Computed values

Within HSE06, a V_O defect in the vicinity of the polar-face 4H-SiC/nitrided SiO2 interface (5.4 Å into the amorphous SiO2 from interface 2, the C face, (000-1), of 4H-SiC against nitrided SiO2, at a site bonded to 2 Si) (remark: one site in one model; the carrier is trapped on other atoms nearby; its rebonding leaves an atom further out short of a bond; this method missed its lab check) is found to have an A_iso(C-13) at the site of maximum spin density, q = +1 of 110.5 MHz.